Simulation summary

At the PBEsol+DMFT level, K₃Mn₂O₈ [R3̄m, #166] shows a highest long-lived on-site d-electron moment in the paramagnetic (PM) phase of 0.504 μB and a largest instantaneous d-shell moment m_inst of 1.808 μB.

At the HSE level, P substituting for O in ZrGeO4 [I41/amd] (1 in 24) shows a lattice parameter a of 6.782 angstrom, a cell length c of 6.338 angstrom, an average nearest-neighbor distance at the doped site of 2.129 angstrom and a ΔV_atom/V_atom of 3.727 %.

According to r²SCAN, BaSr₂Ru₃O₉ [R3m, #160] has a ρ of 6.395 g/cm³, a mean distance to the closest neighbouring atom of 2.139 angstrom, a lattice parameter a of 5.639 angstrom, a cell length c of 21.49 angstrom, a mean Ba–neighbor distance (12 nearest neighbors) of 2.891 angstrom and a mean Sr–neighbor distance (12 nearest neighbors) of 2.860 angstrom.

At the GGA-PBEsol level, a (100) slab of CaPtCuGa₂ [I4̄m2, #119] (8.2 Å thin film) shows a surface formation energy of 1.04 J/m2.

According to HSE06+D3(BJ), Pt on a lattice site (Pt_S) (site 1 of 2) in sulfur [P3₂, #145] (on 1 of 27 sublattice sites) has a theoretical widest band gap in the vicinity of the Fermi level of 2.365 eV and a theoretical electronic gap between occupied and empty levels of 2.365 eV. Measurements on undoped S (Fddd) find a band gap of 2.6 eV (300 K).

According to r²SCAN, a (112̄0) slab of Ba₂MgAu₆Si [R3̄m, #166] (13.5 Å thin film) has a surface formation energy of 0.68 J/m2.

At the GGA-PBEsol level, a (010) slab of RuNiCu [Imm2, #44] (3.6 Å thin film) shows a work function of 5.10 eV.

According to BLYP, a neutral Ca vacancy (site 2 of 3) in SrCa5Ag6 [P2/m] (24-atom cell) has a density of states within about 0.4 eV of the Fermi energy of 0.618 states/eV per atom.

At the r²SCAN level, ZrPd₅Zn₄ [P4/mmm, #123] shows a density of states within about 0.4 eV of the Fermi energy of 0.407 states/eV per atom.

According to r²SCAN, P at the O position (P_O) (next to 2 Ta) in calcium pyrotantalate [Fd3̄m, #227] (on 1 of 28 sublattice sites) has a substitution energy E_sub of 8.39 eV.

According to GGA-PBEsol, ordered In₀.₄Ga₀.₆Sb [I4̄m2, #119] has a ΔE_f of -0.09 eV atom⁻¹.

At the r²SCAN+D3(BJ) level, a two-dimensional crystal of ZrTeHI [R3m, #160] (4-layer) shows an energy of cleavage of 0.51 J/m2.